| Crystal | System | Functional | Remark | Result |
|---|---|---|---|---|
| MoO2I2* → MoO2I* + I* on Mo(110) precovered with 10.7 H/nm² | surface cell area 1.12 nm² | r2SCAN+rVV10//rev-vdW-DF2 | the same calculation in rev-vdW-DF2 missed its lab check on clean surfaces' barriers | transition-state level on the energy profile, with the gas-phase reactant as zero -4.97 eV; ΔΔE_TS (covered − clean, each vs. gas phase) 1.64 eV |
| step CH3CH(CH3)OH* → CH3C(CH3)OH* + H* on hfac-precovered Ru(0001) (1.3 hfac/nm²) | 1.59 nm² cell, hfac: hexafluoroacetylacetonate | RPBE//rev-vdW-DF2 | any barrier to entering the layer is left out | transition-state level on the energy profile, with the gas-phase reactant as zero 1.00 eV |